First-principles data

According to HSE, Zr₂PdAuGa₂ (P3̄m1, no. 164) (2 + 2 superlattice) has a heat of formation of -0.8 eV per atom.